When a free-standing (100) film of 4 cation layers cut from polar orthorhombic (Pca21) Hf0.5Zr0.5O2 (polar axis c, Hf and Zr in alternate planes, with 2 H2O taken up on each face per 26 Å² cell) is calculated with PBEsol on r²SCAN+rVV10 geometries (remark: not checked against measurements), the formation energy relative to monoclinic P21/c bulk and gas-phase H2O at 0 K is 3.7 meV per cation and the parent bulk phase energy with the monoclinic (P21/c) bulk set to zero is 55.2 meV per cation.

When a free-standing (010) film of 6 cation layers cut from polar orthorhombic (Pca21) ZrO2 (polar axis c, with 3 H2O taken up on each face per 27 Å² cell) is calculated with r²SCAN+rVV10 (remark: not checked against measurements), the formation energy relative to monoclinic P21/c bulk and gas-phase H2O at 0 K is -115.8 meV per cation and the parent bulk phase energy with the monoclinic (P21/c) bulk set to zero is 34.8 meV per cation.

When a free-standing (001) film of 8 cation layers cut from monoclinic (P21/c) HfO2 (with 2 H2O taken up on each face per 26 Å² cell) is calculated with r²SCAN on r²SCAN+rVV10 geometries (remark: not checked against measurements), the formation energy relative to monoclinic P21/c bulk and gas-phase H2O at 0 K is -17.6 meV per cation.